Calculated properties

crystal & case & functional & remark & maximum restoring force on the departing fragment [eV/Å] & rise of the departing fragment at the greatest force [Å] \\
\hline
HF-modified a-HfO$_{2}$ (15.1 HF per nm² added to the bare surface) & recoil ejection of HfF3 from the surface, outward normal recoil of the entire HfF$_{3}$ group, E = 14.88 eV (3 Hf-F bonds to the substrate, Hf depth 1.54 Å from the topmost atom), 1.19 nm² lateral cell, 0 K, 1 trajectory, ejected fragment = kicked atoms + ligands carried along − any that split off & r2SCAN molecular dynamics & may be off, as the trajectory didn't conserve energy well; a learned potential made the glass & 4.11 & 1.92 \\
rearranged form of amorphous InGaZnO4 with OH, then modified (added HF: 3.4 per nm²) & recoil ejection of ZnF from the surface, kick along the outward normal to the group ZnF as a whole with ligands that it shared with its neighbours, which has 3 Zn-O and 1 F-Zn bonds to the surface and whose Zn lies 1.29 Å below the highest atom, 1.16 nm² cell at 0 K, one trajectory after a recoil of 8.927 eV, the departing fragment being the kicked atoms with any ligands that hung on them, less any that have broken away & r2SCAN molecular dynamics & may be off, as the trajectory didn't conserve energy well; a learned potential made the glass & 3.30 & 2.40 \\
α-cristobalite SiO$_{2}$(101) with 4.9 ≡Si–OH per nm² and 3.7 added HF per nm² & recoil ejection of HF from the surface, kick along the outward normal to the group HF as a whole, which has no covalent bonds to the surface and whose F lies 0.45 Å below the highest atom, 1.63 nm² cell at 0 K, one trajectory after a recoil of 1.359 eV, the departing fragment being the kicked atoms with any ligands that hung on them, less any that have broken away & r2SCAN molecular dynamics & may be off, as the trajectory didn't conserve energy well & 0.52 & 2.57 \\
Si$_{0.5}$Ge$_{0.5}$(100) with Si–Ge dimers carrying OH on the Si and H on the Ge, the Si end alternating from side to side along the row & recoil ejection of GeH from the surface, outward normal recoil of the entire GeH group, E = 8.597 eV (3 Ge-Si bonds to the substrate, Ge depth 2.14 Å from the topmost atom), 1.22 nm² lateral cell, 0 K, 1 trajectory, ejected fragment = kicked atoms + ligands carried along − any that split off & r2SCAN molecular dynamics & - & 4.36 & 1.10 \\